DFT results

Within GGA-PBEsol, the (100) ZrCuSiAs surface (P4/nmm) (t_film = 3.6 Å) is found to have a surface energy of 1.66 J/m2. Within PET-MAD-S 1.6 (machine-learned potential), the (11-20) InGaAlP3 surface (P3m1) (t_film = 5.9 Å) is found to have a surface energy of 0.87 J/m2.